Simulation summary

| Crystal | Symmetry | System | experiment | Theory | Result |
|---|---|---|---|---|---|
| ReSSe | R3m | - | - | r2SCAN+rVV10 | DOS within ~0.2 eV of EF 0.690 states/eV per atom; mean Fermi velocity ⟨vF⟩ 3.526 10⁵ m/s |
| rock-salt ZrC | Fm-3m | - | shear modulus 168 GPa (average shear modulus), Young's modulus 400 GPa (298 K), C11 472 GPa (single crystal, 298 K, carbon-deficient, ZrC0.89 to ZrC0.94), C12 98.7 GPa (single crystal, 298 K, carbon-deficient, ZrC0.89 to ZrC0.94) | DFT-PBE | DOS within ~0.2 eV of EF 0.153 states/eV per atom; mean Fermi velocity ⟨vF⟩ 5.577 10⁵ m/s; G_VRH 162.2 GPa; E_VRH 391.7 GPa; elastic stiffness coefficient c11 461.5 GPa; elastic stiffness coefficient c12 103.9 GPa |
| indium cobalt bismuth sulfide (InCo3BiS2) | R-3m, No. 166 | under biaxial strain of -3% in the (0001) plane | - | DFT-PBEsol | DOS within ~0.2 eV of EF 0.522 states/eV per atom; spin polarization near the Fermi level 20.99 %; maximum spin magnetic moment on a single atom 0.255 Bohr magnetons; E(ε) − E(0) 22.12 meV/atom; mean in-plane stress σ∥ (positive = tensile) -7.842 GPa |
| hafnium tungsten molybdenum nitride (HfWMo2N4) | P3m1, No. 156 | under 2.5 GPa pressure | - | MS2 | DOS within ~0.2 eV of EF 0.348 states/eV per atom |
| Ru-Ni compound Ru5Ni | P-6m2, No. 187 | - | - | DFT-PBE | DOS within ~0.2 eV of EF 1.002 states/eV per atom; polarization-averaged intraband plasma energy 6.857 eV; Drude ħω_p (ab-plane component) 7.348 eV; Drude plasma frequency for light polarized along c 5.751 eV; (ρλ)_avg over directions 5.618 10⁻¹⁶ Ω m²; in-plane ρ0 × λ (⊥ c) 5.013 10⁻¹⁶ Ω m² |
| lead germanide (PbGe) | F-43m, No. 216 | constrained to the SnGe lattice | - | rSCAN | DOS within ~0.2 eV of EF 0.102 states/eV per atom |
| B20 nickel monosilicide | - | - | - | DFT-PBE | DOS within ~0.2 eV of EF 0.331 states/eV per atom |
| titanium niobium chromium nitride (TiNbCrN3) | P3m1, No. 156 | - | - | DFT-PBEsol | DOS within ~0.2 eV of EF 0.408 states/eV per atom; spin polarization near the Fermi level -10.49 %; maximum spin magnetic moment on a single atom 2.218 Bohr magnetons |